First-principles data

According to HSE06, orthorhombic SrZnP (Pnma, orthorhombic) has a theoretical bandgap energy of 0.00 eV.
According to HSE06, CeBi2NpO8 (P-1) has a theoretical bandgap energy of 1.96 eV.
At the HSE06 level, triclinic C12H13NO5 (P-1, triclinic) shows a theoretical bandgap energy of 3.58 eV.
At the r2SCAN level, tetragonal Mg2RhPd (P4/mmm, tetragonal) shows a theoretical bandgap energy of 0.00 eV.
At the r2SCAN level, cubic Ba2MgPtO6 (Fm-3m, cubic) shows a theoretical bandgap energy of 0.00 eV.
At the HSE06 level, Rh2ZnSn2 (P4/mbm) shows a theoretical bandgap energy of 0.00 eV.
According to HSE06, monoclinic MnGa2Br2Cl6 (C2/m, monoclinic) has a theoretical bandgap energy of 4.76 eV.
According to HSE06, triclinic C11H11NO5Zn (P-1, triclinic) has a theoretical bandgap energy of 4.45 eV.
At the r2SCAN level, tetragonal HfTiRh (P4/nmm, tetragonal) shows a theoretical bandgap energy of 0.00 eV.
According to r2SCAN+U+rVV10, ScCrO2Cl2 (Pmm2) has a theoretical bandgap energy of 2.21 eV.
According to r2SCAN+U, tetragonal Li4CuV5O15Cl (P4, tetragonal) has a theoretical bandgap energy of 1.67 eV.
At the HSE06 level, monoclinic TlCoHfS3 (P21/m, monoclinic) shows a theoretical bandgap energy of 1.33 eV.
According to HSE06, MgTi2Si4O12 (P1) has a theoretical bandgap energy of 2.62 eV.
According to HSE06, trigonal Mg3Nb6O11 (P-3m1, trigonal) has a theoretical bandgap energy of 1.23 eV.
At the GW (G₀W₀@r2SCAN) level, ferroelectric tin thiohypodiphosphate shows a theoretical bandgap energy of 3.26 eV.
According to HSE06, CrVO4-type titanium(III) phosphate (Cmcm, orthorhombic) has a theoretical bandgap energy of 3.24 eV.